DFT results

vdW-DF-cx gives Cd5Cu3 [I4mm] an electronic density of states near the Fermi level (within about 0.2 eV) of 0.244 states/eV per atom.

DFT (r2SCAN) predicts that CuAu5 [C2/m] has a mean distance between the copper site and the 12 closest atoms of 2.815 Å.

DFT (r2SCAN) predicts that Na2WBr6 [Fm-3m] has a cell volume per atom of 29.7 A^3/atom.

DFT (r2SCAN) predicts that β-Y2NCl3 [C2/m] (+1.2% uniaxial strain along [010]) has an a of 15.69 Å, a unit-cell edge length b of 3.871 Å, a unit-cell parameter c of 10.49 Å, a volumetric mass density of 3.591 g/cm³, a mean nearest-neighbour (NN) spacing of 2.507 Å and a minimum distance from N to its nearest neighbors of 2.234 Å.

M05-2X gives La2CrAlO6 [P4/mmm] (cell parameters taken from Ac2CrAlO6) a largest local spin magnetic moment μ_spin of 2.827 Bohr magnetons.

hybrid DFT (HSE06) predicts that Sc2BiSbO8 [Cmmm] has a calculated minimum vertical band gap of 2.067 eV.

DFT (LDA) predicts that HfZr3Si8 [Cm] (ordered Cm structure) has an electronic density of states near the Fermi level (within about 0.4 eV) of 0.276 states/eV per atom.

MACE-MPA-0 (machine-learned potential) gives CsInMo2O8 [P-3m1] (under uniaxial strain of -2.4% in the [11-20] direction) a cell volume per atom of 22.4 A^3/atom.

MS-PBEl gives Al7InP8 [P-3m1] a cell volume per atom of 16.8 A^3/atom.

DFT (r2SCAN) gives SnB2Te4 [I422] (remark: doubtful: it includes the strain energy of another functional's geometry) an E_f of 0.17 eV atom⁻¹.

DFT (r2SCAN) predicts that Ta4VMn5 [P4/mmm] has an a of 3.012 Å, a unit-cell parameter c of 15.04 Å, a volumetric mass density of 12.77 g/cm³, a mean nearest-neighbour (NN) spacing of 2.600 Å, a minimum distance from Ta to its nearest neighbors of 2.622 Å and a d_max from Ta to its first coordination shell of 3.060 Å.

TM predicts that SiW2AlC2 [P63/mmc] has an E_f of 0.10 eV atom⁻¹.

MACE-MPA-0 (machine-learned potential) gives Ba2ScBiO6 [Fm-3m] a vL (polycrystal) of 5.628 km s⁻¹, a transverse sound velocity vt of the polycrystalline aggregate of 3.300 km s⁻¹ and an elastic-constant Debye temperature TD of 438.8 K.

DFT (r2SCAN) gives YNi2Pb [P63/mmc] an E_f of -0.33 eV atom⁻¹.

HSE03 gives CaAs [P-62m] (under uniaxial strain of +1% in the [0001] direction) a calculated electronic band gap of 0.17 eV.

GFN1-xTB (tight binding) predicts that Rh7Al [Fm-3m] has a B0 of 184 GPa.